{"formula": "ordered Cs₀.₅K₀.₅Cl", "sg": "R-3m, No. 166", "case": "in the unit cell of CsAgCl₂", "xc": "LDA", "theoretical band gap [eV]": 3.0}